formula, functional, remark, reaction energy (each species adsorbed separately) [eV]
reaction Ir(CH2CHCHCH)(Cp)* → Ir(Cp)* + CH2CHCHCH* on Ir(100), optB88-vdW//rev-vdW-DF2, this method puts whole depositions too far uphill, -0.82